Nb₂YGdO₈ (I4̄m2) was studied in N12-SX, where its largest atomic spin magnetic moment equals 6.834 Bohr magnetons.

Mn5Fe3 (Cmmm) was studied in HSE06 hybrid DFT (remark: doubtful: the result may owe much to the strain of another method's geometry), where its largest atomic spin magnetic moment equals 3.773 Bohr magnetons.

Within DFT (PBEsol), the (100) facet of orthorhombic FeLuO₃ (d_slab = 11.0 Å) (remark: doubtful: the result may have an error that comes from the set-up or the analysis) is found to have a largest atomic spin magnetic moment of 2.874 Bohr magnetons.

Within BEEF-vdW, Cu₃K₂Se₄O₁₂ (P1̄) is found to have a largest atomic spin magnetic moment of 0.629 Bohr magnetons.

The (101) facet of Co₇Mn₃ (P4/mmm) (d_slab = 9.6 Å) was studied in r2SCAN meta-GGA (remark: not the ground state), where its largest atomic spin magnetic moment equals 3.810 Bohr magnetons.

A rhenium-for-magnesium substitution (ReMg) in monoclinic WMgO₄ (substitution level 1/4) was studied in r2SCAN meta-GGA (remark: doubtful), where its largest atomic spin magnetic moment equals 1.027 Bohr magnetons.

A neutral strontium-site vacancy (VSr) in SrLi₂AsH (Cmcm) (40-atom host supercell) was studied in PBEsol+D3(BJ), where its largest atomic spin magnetic moment equals 0.000 Bohr magnetons.

Within HSE12s, the (010) facet of VMgO₃ (Cmcm) (d_slab = 5.1 Å) is found to have a largest atomic spin magnetic moment of 0.787 Bohr magnetons.